DFT results

formula, case, method, remark, result
bare Ta(110), "surface Ta atom (bonded to 10 Ta, and to F and W of the adsorbate; level with the adsorbate-free surface's top heavy atom) beside reacted WF6 (split into F4W (on Ta) and 2 × F (on Ta)), coverage 0.81 per nm²", r²SCAN ΔSCF on r²SCAN+rVV10 geometries, "its lab check passed, but had no case like this; other products may be lower", "binding energy of the Ta 4f7/2 photoemission line (zero at the Fermi level, calibrated using one measured line) 22.14 eV; Ta 4f7/2 BE shift from the substrate signal 0.57 eV; Ta 4f7/2 BE shift from the substrate line (initial-state part only) 0.56 eV; Ta 4f7/2 core-level shift from the substrate line (final-state part only) 0.01 eV"
"bare θ-TaN(0001), ending in Ta", "surface Ta atom (bonded to H and 3 N; level with the adsorbate-free surface's top heavy atom; one of 2 alike) beside reacted SiMe3(NMe2) (split into C4H12NSi (on Ta), CH2 (on Ta) and H (on Ta)), coverage 1.12 per nm²", r²SCAN ΔSCF on r²SCAN+rVV10 geometries, "its lab check passed, but had no case like this; the surface is metastable, as it has a lower form; its calibration, in a metal, may not carry over; other products may be lower", "binding energy of the Ta 4f7/2 photoemission line (zero at the Fermi level, calibrated using one measured line) 22.63 eV"